ferroelectric o-phase (Pca21) ZrO₂ (001) layer between two grounded Mo (110) contacts, 8-cation-layer film, bcc-Mo strained to the film lattice, abrupt monodomain model, polarization referenced to the cubic fluorite phase; TASK on r²SCAN+rVV10 geometries (remark: the same calculation in HSE06 missed its lab check); E_C − E_F at the interface that the polarisation points away from 1.76 eV; electron Schottky barrier height with polarization pointing toward the interface 1.57 eV; Φ_p (P pointing away from the interface) 3.36 eV; E_F − E_V at the interface that the polarisation points towards 3.55 eV
ferroelectric orthorhombic (Pca2_1) HfO₂ (001) film sandwiched between short-circuited NiO₂-terminated LaNiO₃(001) electrodes, 8 cation planes thick, cubic perovskite LaNiO3 strained to fit the film, abrupt single-domain model, polarization counted from cubic fluorite; PBEsol with a finer k-mesh on r²SCAN+rVV10 geometries (remark: the same calculation in HSE06 missed its lab check; the electrode is strained by up to 6.6%; an electrode reconstructed; a band edge is near the Fermi level in r2SCAN+rVV10, so carriers may spill into the film); E_C − E_F at the interface that the polarisation points away from 4.26 eV; electron Schottky barrier height with polarization pointing toward the interface 4.08 eV; Φ_p (P pointing away from the interface) 0.11 eV; E_F − E_V at the interface that the polarisation points towards 0.29 eV
shorted SrRuO₃(001)/BaTiO₃(001)/SrRuO₃(001) MFM stack (tetragonal P4mm ferroelectric, SrO electrode termination), 17 cation planes thick, ending in TiO2, cubic perovskite SrRuO3 strained to fit the film, abrupt single-domain model, with Al in place of all the outermost cations at its top interface, polarized toward the top interface, reached by spontaneous reversal from the opposite polarity; LDA on r²SCAN+rVV10 geometries (remark: the same calculation in HSE06 missed its lab check; sensitive to spin); E_C − E_F at the interface that the polarisation points away from 0.98 eV; electron Schottky barrier height with polarization pointing toward the interface 0.92 eV; Φ_p (P pointing away from the interface) 0.79 eV; E_F − E_V at the interface that the polarisation points towards 0.86 eV
shorted PbTiO₃-based FeCAP (P4mm phase, (001) orientation) with Pt(001) electrodes, 9 cation planes thick, ending in PbO, fcc Pt strained to fit the film, abrupt single-domain model; LDA on r²SCAN+rVV10 geometries (remark: the same calculation in HSE06 missed its lab check; the film is so thin that its interfaces distort its middle); E_C − E_F at the interface that the polarisation points away from 1.00 eV; electron Schottky barrier height with polarization pointing toward the interface 0.73 eV; Φ_p (P pointing away from the interface) 0.62 eV; E_F − E_V at the interface that the polarisation points towards 0.89 eV
polar orthorhombic ZrO₂(111) thin film (space group Pca2_1) with silicon-terminated CoSi₂(111) top and bottom electrodes shorted together, 6-cation-layer film, CaF2-type CoSi₂ electrodes strained to the film's lattice, monodomain, sharp interfaces, polarization referenced to the cubic fluorite phase; PBEsol on r²SCAN+rVV10 geometries (remark: the same calculation in HSE06 missed its lab check); E_C − E_F at the interface that the polarisation points away from 1.12 eV; electron Schottky barrier height with polarization pointing toward the interface 1.22 eV; Φ_p (P pointing away from the interface) 2.73 eV; E_F − E_V at the interface that the polarisation points towards 2.63 eV
TiN(001)/w-Al₀.₆₇Sc₀.₃₃N(0001)/TiN(001) heterostructure under short-circuit boundary conditions, monodomain ordered-alloy ferroelectric (zigzag minority-cation chains) 8 cation layers thick, B1 TiN constrained to its in-plane lattice, abrupt interfaces; LDA on r²SCAN+rVV10 geometries (remark: the same calculation in HSE06 missed its lab check; the electrode is strained by up to 5.6%; a band edge is near the Fermi level in r2SCAN+rVV10, so carriers may spill into the film); E_C − E_F at the interface that the polarisation points away from 0.92 eV; electron Schottky barrier height with polarization pointing toward the interface -0.02 eV; Φ_p (P pointing away from the interface) 1.55 eV; E_F − E_V at the interface that the polarisation points towards 2.49 eV
polar orthorhombic HfO₂(001) thin film (space group Pca2_1) with silicon-terminated WSi₂(001) top and bottom electrodes shorted together, 8 cation planes thick, tetragonal WSi2 strained to fit the film, abrupt single-domain model, polarization counted from cubic fluorite; TASK on r²SCAN+rVV10 geometries (remark: the same calculation in HSE06 missed its lab check); E_C − E_F at the interface that the polarisation points away from 2.39 eV; electron Schottky barrier height with polarization pointing toward the interface 3.15 eV; Φ_p (P pointing away from the interface) 3.51 eV; E_F − E_V at the interface that the polarisation points towards 2.75 eV
short-circuited metal-ferroelectric-metal capacitor with (001)-oriented Pca21 Hf₀.₅Zr₀.₅O₂ and TaN(110) electrodes, 8 cation layers, ordered alloy, rock-salt TaN strained to match the film, abrupt interfaces, single domain, polarization referenced to cubic fluorite; LDA on r²SCAN+rVV10 geometries (remark: the same calculation in HSE06 missed its lab check); E_C − E_F at the interface that the polarisation points away from 1.42 eV; electron Schottky barrier height with polarization pointing toward the interface 0.81 eV; Φ_p (P pointing away from the interface) 2.55 eV; E_F − E_V at the interface that the polarisation points towards 3.16 eV